Task: estimate the r²SCAN+U result for KMn(SeO3)2 (No. 2).
Answer: theoretical density 3.69 g/cm3

Q: What does r²SCAN+U give for Mg3NiO4 (No. 123)?
A: The theoretical density is 4.38 g/cm3 and the E_compound − E_competing phases is 6 meV/atom.

Q: What does r2SCAN give for Nb3B4 (No. 71)?
A: The theoretical density is 7.30 g/cm3, the E_compound − E_competing phases is -6 meV/atom, the atomisation energy per atom is 7.13 eV/atom and the density of states at the Fermi level is 0.28 per eV per atom.
In experiments on it, the density is 7.33 g/cm³ (D7b, orthorhombic).

Task: estimate the r²SCAN+D4 result for BiSeBr (No. 62).
Answer: theoretical density 6.71 g/cm3 and E_compound − E_competing phases -21 meV/atom
In the lab, it shows a density of 6.94 g/cm³ (298 K, X-ray).

Q: What does r²SCAN+U give for LiMn3O2F3 (No. 5)?
A: The theoretical density is 4.02 g/cm3.

Task: estimate the r²SCAN+rVV10 result for CsKSnI6 (No. 146).
Answer: theoretical density 4.55 g/cm3, E_compound − E_competing phases 16 meV/atom and atomisation energy per atom 2.54 eV/atom

Q: What does r2SCAN give for In3AlH2Te4 (No. 10)?
A: The theoretical density is 4.90 g/cm3, the E_compound − E_competing phases is 60 meV/atom and the atomisation energy per atom is 2.79 eV/atom.

Task: estimate the r²SCAN+rVV10 result for Sr3Cu2O4I2 (No. 139).
Answer: theoretical density 5.57 g/cm3, E_compound − E_competing phases 1 meV/atom and atomisation energy per atom 4.58 eV/atom

Q: What does r2SCAN give for KBaLaWO6 (No. 216)?
A: The theoretical density is 6.23 g/cm3, the E_compound − E_competing phases is 32 meV/atom and the atomisation energy per atom is 6.08 eV/atom.

Q: What does r2SCAN give for KLa2Pt3As3 (P-6m2)?
A: The theoretical density is 8.71 g/cm3, the atomisation energy per atom is 4.98 eV/atom and the density of states at the Fermi level is 0.44 per eV per atom.

Q: What does r2SCAN give for CsTl2TaS4 (No. 121)?
A: The theoretical density is 5.54 g/cm3, the E_compound − E_competing phases is 16 meV/atom and the atomisation energy per atom is 4.12 eV/atom.

Q: What does PBE give for LaCo2Ni2B4 (P-4)?
A: The theoretical density is 7.06 g/cm3, the E_compound − E_competing phases is 51 meV/atom, the atomisation energy per atom is 5.83 eV/atom and the density of states at the Fermi level is 0.56 per eV per atom.

Task: estimate the r²SCAN+rVV10 result for Cs2CdPdCl6 (Fm-3m).
Answer: theoretical density 4.30 g/cm3 and atomisation energy per atom 3.14 eV/atom

Task: estimate the r²SCAN+rVV10 result for BiAl4Se5 (No. 25).
Answer: theoretical density 4.51 g/cm3 and atomisation energy per atom 3.91 eV/atom

Task: estimate the PBE result for BaRhPF (No. 129).
Answer: theoretical density 6.06 g/cm3, E_compound − E_competing phases 25 meV/atom, atomisation energy per atom 5.12 eV/atom and density of states at the Fermi level 0.72 per eV per atom

Task: estimate the r²SCAN+rVV10 result for SrV2O6 (C2/m) (no spin).
Answer: theoretical density 4.12 g/cm3 and atomisation energy per atom 5.86 eV/atom

Task: estimate the PBE result for GdMoN2S (Cmcm).
Answer: theoretical density 7.05 g/cm3, E_compound − E_competing phases -6 meV/atom, atomisation energy per atom 5.83 eV/atom and density of states at the Fermi level 0.21 per eV per atom

Q: What does PBE give for BaSeO3 (No. 11)?
A: The theoretical density is 4.82 g/cm3, the E_compound − E_competing phases is -152 meV/atom and the atomisation energy per atom is 4.68 eV/atom.

Q: What does r2SCAN give for LaMgAl2 (No. 141)?
A: The theoretical density is 3.64 g/cm3, the E_compound − E_competing phases is 25 meV/atom, the atomisation energy per atom is 3.59 eV/atom and the density of states at the Fermi level is 0.41 per eV per atom.

Task: estimate the r2SCAN result for TcH (No. 194).
Answer: theoretical density 10.31 g/cm3, atomisation energy per atom 4.37 eV/atom and density of states at the Fermi level 0.33 per eV per atom

Task: estimate the r2SCAN result for LaBC5 (No. 119).
Answer: theoretical density 5.84 g/cm3, E_compound − E_competing phases 1120 meV/atom, atomisation energy per atom 6.04 eV/atom and density of states at the Fermi level 0.23 per eV per atom

Q: What does r2SCAN give for MgZnHf2N4 (No. 6)?
A: The theoretical density is 8.53 g/cm3, the E_compound − E_competing phases is 52 meV/atom and the atomisation energy per atom is 5.76 eV/atom.

Q: What does r2SCAN give for MgOs2O6 (No. 14)?
A: The theoretical density is 8.60 g/cm3, the E_compound − E_competing phases is 54 meV/atom, the atomisation energy per atom is 5.41 eV/atom and the density of states at the Fermi level is 0.27 per eV per atom.

Q: What does r²SCAN+rVV10 give for Rb6CdO4 (No. 186)?
A: The theoretical density is 4.75 g/cm3, the E_compound − E_competing phases is -44 meV/atom and the atomisation energy per atom is 2.85 eV/atom.